crystal, case, theory, remark, result
"Si(100)(2×1)-F, one F atop each dimer atom", "etch step (*Ge)(*Si)(*SiF)SiF + F(g) → (*Si)(*SiF)SiF2 + *Ge• (F• breaking the Si-Ge back bond, from the Si side; Ge in place of one of the site's Si neighbours), in-plane supercell area: 1.18 nm2", r²SCAN+rVV10, its electronic state is in doubt, new Si–F bond length in the product 1.59 Å
amorphous SiO₂ terminated by -OSi(CH₃)₃ at 2.1 nm⁻² and -OH at 2.1 nm⁻², "etch step (*O)3Si(OH) + HF(g) + NH3(g) → (*O)3SiF + H2O(g) + NH3(g) (HF replacing OH, with NH3 as the proton's relay), Si site with initial Si-O bond lengths of 1.60, 1.61, 1.62 and 1.65 Å, cleavage of the 1.62 Å bond, 1.45 nm² surface cell", r²SCAN+rVV10, one patch of a glass that a learned potential made; one site of one small amorphous model, new Si-F bond length in the product 1.58 Å